First-principles data

With HSE06, we obtain for Sn_In + H near the interface of amorphous HfO<sub>2</sub> on amorphous In<sub>2</sub>O<sub>3</sub> (z = 0.3 Å into amorphous In<sub>2</sub>O<sub>3</sub>, with z = 0 at interface 1) (remark: one site in one model; one charge is only metastable; the glass itself may hold the carrier; its depth differs with its charge; this method missed its lab check) a (+2/0) charge transition level above the VBM of amorphous In<sub>2</sub>O<sub>3</sub> of 2.98 eV.